Calculated properties

Hf$_4$ZrC$_4$ in #87 / PET-MAD-S 1.6 (machine-learned potential) / lowest zone-center optical phonon frequency (negative if imaginary) 134.9 cm-1
LaAu$_2$InO$_4$ in #12 / SevenNet-l3i5 (machine-learned potential) / lowest zone-center optical phonon frequency (negative if imaginary) 58.62 cm-1
ZrPt$_2$Ni in #139 / r2SCAN meta-GGA / lowest zone-center optical phonon frequency (negative if imaginary) 108.0 cm-1
Mn$_3$FePt$_4$ in #123 / PET-OMat-S (machine-learned potential) (remark: not the ground state) / lowest zone-center optical phonon frequency (negative if imaginary) 49.93 cm-1
Pb$_3$Zn$_2$S$_4$Se in #160 / PET-OMat-S (machine-learned potential) (remark: doubtful: it relaxed to a cell whose proportions differ from the given one's by over 8%) / lowest zone-center optical phonon frequency (negative if imaginary) -44.17 cm-1
YIn$_3$AlN$_5$ in #44 / SevenNet-l3i5 (machine-learned potential) / lowest zone-center optical phonon frequency (negative if imaginary) 67.89 cm-1
KLiMoO$_4$ in #82 / PET-OMAD-S (machine-learned potential) / lowest zone-center optical phonon frequency (negative if imaginary) 65.72 cm-1
SrMgO4 in C2 / MACE-MPA-0 (machine-learned potential) / lowest zone-center optical phonon frequency (negative if imaginary) 128.6 cm-1
In$_5$GaAl$_2$N$_4$Sb$_4$ in #6 / PET-MAD-S 1.6 (machine-learned potential) / lowest zone-center optical phonon frequency (negative if imaginary) 31.78 cm-1
Ni3AuCu2In2 in Amm2 / MACE-MPA-0 (machine-learned potential) / lowest zone-center optical phonon frequency (negative if imaginary) 59.08 cm-1
RaSnCl6 in R-3 / DFT (PBEsol) / lowest zone-center optical phonon frequency (negative if imaginary) 34.39 cm-1
Au$_2$CdSiS$_2$Se$_2$ in #42 / r2SCAN meta-GGA / lowest zone-center optical phonon frequency (negative if imaginary) -40.92 cm-1
InSeBr in P63mc / vdW-DF3-opt2 / lowest zone-center optical phonon frequency (negative if imaginary) 21.19 cm-1
LaIrAg in #74 / PET-MAD-S 1.6 (machine-learned potential) / lowest zone-center optical phonon frequency (negative if imaginary) 33.16 cm-1
Ti$_5$Te$_6$Se$_2$ in #12 / MACE-MPA-0 (machine-learned potential) / lowest zone-center optical phonon frequency (negative if imaginary) 47.76 cm-1
TiAl2Pt in P4/mmm / PET-OMat-S (machine-learned potential) / lowest zone-center optical phonon frequency (negative if imaginary) 126.5 cm-1
Sc$_2$AlSi$_2$ in #71 / HSE06 hybrid DFT / lowest zone-center optical phonon frequency (negative if imaginary) 166.5 cm-1
LaAgGa$_2$Al in #119 / DFT (PBEsol) / lowest zone-center optical phonon frequency (negative if imaginary) 66.04 cm-1
MgCd$_2$ZnTe$_4$ in #111 / PET-MAD-S 1.6 (machine-learned potential) / lowest zone-center optical phonon frequency (negative if imaginary) 40.99 cm-1
Au$_2$AsPS$_8$ in #81 / MACE-MPA-0 (machine-learned potential) / lowest zone-center optical phonon frequency (negative if imaginary) 38.21 cm-1
Zr$_2$FeGaC in #123 / DFT (PBEsol) (remark: not the ground state) / lowest zone-center optical phonon frequency (negative if imaginary) 61.28 cm-1
TiCoGe in #194 / DFT (PBEsol) / lowest zone-center optical phonon frequency (negative if imaginary) 62.53 cm-1
NiAl$_3$ in #47, (001) in-plane biaxial strain of -0.8% / r2SCAN meta-GGA / lowest zone-center optical phonon frequency (negative if imaginary) 146.9 cm-1
AuAlGeSe$_4$ in #82 / r2SCAN meta-GGA / lowest zone-center optical phonon frequency (negative if imaginary) 29.03 cm-1
Sc$_6$SnTe$_4$S in #12 / HSE06 hybrid DFT / lowest zone-center optical phonon frequency (negative if imaginary) 64.41 cm-1
Ba$_2$Au$_4$Sn$_2$SeS$_5$Te$_2$ in #1 / PET-OMat-S+D3(BJ) (machine-learned potential) / lowest zone-center optical phonon frequency (negative if imaginary) 23.43 cm-1
Sr$_3$Ga$_3$Ge$_2$TaO$_{14}$ in #150 / r2SCAN+D3(BJ) / lowest zone-center optical phonon frequency (negative if imaginary) 58.88 cm-1 / mean electronic dielectric constant ε$_∞$ 3.378 / polarization-averaged long-wavelength refractive index 1.838 / optical anisotropy Δn (n$_e$ − n$_o$) 0.065
ordered Hg$_{0.4}$Mg$_{0.6}$Te in #160 / PET-MAD-S 1.6 (machine-learned potential) / lowest zone-center optical phonon frequency (negative if imaginary) 14.50 cm-1
C$_5$H$_4$N$_2$O$_2$ in #11 / PET-OMAD-S+D3(BJ) (machine-learned potential) / lowest zone-center optical phonon frequency (negative if imaginary) 40.93 cm-1
CsKInBi in #160 / DFT (PBEsol) / lowest zone-center optical phonon frequency (negative if imaginary) 45.29 cm-1
YHBrI in #164 / optB88-vdW / lowest zone-center optical phonon frequency (negative if imaginary) 22.40 cm-1
Ga$_2$SiSe in #122 / PBEsol+D3 / lowest zone-center optical phonon frequency (negative if imaginary) 62.99 cm-1 / energy at which optical absorption first reaches 10 per micrometre 1.720 eV / spectral reflectance at 589 nm 44.20 % / refractive index n (λ = 589 nm) 4.234 / Im(ñ) at 589 nm 1.719 / refractive index n (λ = 193 nm) 1.035